First-principles data

hydrogenated amorphous silicon carbonitride (SiCN:H) with 39% H (modelled as Si36N22C28H54), reaction Si-H + CH3OH → Si-OCH3 + H2 of one molecule with one Si-H bond, at one 1.49 Å bond picked as typical, with the attacked Si bonded to 2 H and 2 C, and the leaving H to 1 Si by PBE0-D3(BJ) on r²SCAN+rVV10 geometries (remark: the glass is a bond-switching model) → calculated supercell bandgap at the Γ point prior to insertion of the molecule 5.46 eV, calculated zone-center band gap of the supercell with the intact molecule next to the reaction site 5.48 eV, calculated HOMO–LUMO gap of the transition-state cell at Γ 5.45 eV, calculated E$_{g}$(Γ) of the product cell 5.46 eV